Calculated properties

[TASK on r²SCAN geometries] InGaZnO₄ (R3m) with [Zr_Ga] = 7.7×10²⁰ cm⁻³ (6.25% of all Ga sites), Ga/Zn layer-ordered crystal, periodic neutral dopants, pristine r2SCAN cell, no SOC (remark: not checked against measurements): number of delocalised electrons contributed per dopant = 1
[RPBE//rev-vdW-DF2] Ir(111): cyclo[C(CHCH)CHCHCHCH]* → cyclo[C(CHC)CHCHCHCH]* + H*: energy barrier for the surface reaction from the adsorbed initial state = 0.58 eV
[r2SCAN meta-GGA] Ti at the Σ7 (321)[-111] symmetric tilt grain boundary in bcc Mo, substituting for Mo, 2.69 solute atoms per nm² (remark: the solute's site lies off the boundary plane): shortest titanium-molybdenum distance = 2.72 angstrom, Bader charge of the Ti solute = 1.22 e, normal expansion relative to the clean grain boundary = 0.00 angstrom
[ωB97M-V/SMD//B3LYP-D4] the aqueous cleavage of the Si-N bond of Si(NH2)3-NHSi(CH3)3 (a cluster model of SiCN) by HF2⁻, 3 further explicit waters, etchant at 1 mol/L, associative path (remark: this method missed its lab check; probably overstates the barrier, as another protonated group would leave first; ωB97M-V's Si-N barriers are far below those from measured etch rates): gas-phase electronic term ΔE‡_gas of the Gibbs energy of activation at 25 °C = 123.1 kJ mol⁻¹, implicit solvation contribution to the free energy barrier at 25 °C = -61.3 kJ mol⁻¹, zero-point vibrational energy (ZPVE) contribution to the Gibbs energy of activation at 25 °C = -12.9 kJ mol⁻¹, thermal enthalpy correction to ΔG‡ (excluding ZPE) at 25 °C = -1.3 kJ mol⁻¹, entropy correction (-TΔS) to the Gibbs activation energy at 25 °C = 2.4 kJ mol⁻¹
[r2SCAN meta-GGA] a-InGaZnO (In:Ga:Zn = 2:1:1), In atom (bonded to 5 O; 3.80 Å from the defect) at interstitial H (charge -1; as H on metal; nearest metals Ga at 1.8 Å, In at 2.0 Å, Zn at 2.5 Å, In at 3.1 Å and Ga at 3.2 Å) (remark: not checked against measurements; a learned potential made the glass; usually not the lowest form at this charge; without the cell's charged background, about 0.2 eV higher per unit of positive charge; with the core hole its sign may differ): In 1s XPS binding energy shift (initial-state approximation) referenced to the mean of all In sites in the defect-free film = -0.17 eV, initial-state In 1s core-level binding energy shift relative to the same atom in the defect-free structure = 0.03 eV
[binary-encounter-Bethe (BEB) theory on Hartree-Fock orbitals with an ωB97M-V threshold] gaseous VO(OMe), name: methoxooxovanadium (remark: not checked against measurements; its ionization threshold is unsure; Hartree-Fock's electronic state may differ from DFT's): peak electron-impact total ionization cross section (TICS) = 9.57 Å², electron energy at the ionization cross section maximum = 87 eV
[r²SCAN-D4//PBE0-D3(BJ)] gas-phase reaction Zn(tfac)2 → Zn(tfac) + tfac, tfac: trifluoroacetylacetonato (remark: not checked against measurements): bond dissociation enthalpy at 298 K = 416.3 kJ mol⁻¹
[optB88-vdW//r²SCAN+rVV10] amorphous SiO₂ with 4.1 OH per 100 Å² of surface, inhibitor layer of butyltrihydroxysilane (bound by Si(nBu)(OH)3 + H* → SiC4H11O2* + H2O), surface cell area 1.45 nm² (remark: r2SCAN+rVV10 missed its lab check on layers' densities and losses; one patch of a glass that a learned potential made; the slab has a lower form): incremental reaction energy per molecule from 0 to 0.7 molecules per nm² = -1.16 eV, incremental reaction energy per molecule from 0.7 to 1.4 molecules per nm² = -0.95 eV, incremental reaction energy per molecule from 1.4 to 2.1 molecules per nm² = -0.95 eV, incremental reaction energy per molecule from 2.1 to 2.8 molecules per nm² = -0.93 eV, incremental reaction energy per molecule from 2.8 to 3.4 molecules per nm² = -0.55 eV